DFT results

SnPd (Cmcm) by BEEF-vdW → density of states within about 0.2 eV of the Fermi level 0.412 states/eV per atom, mean Fermi velocity 7.077 10⁵ m/s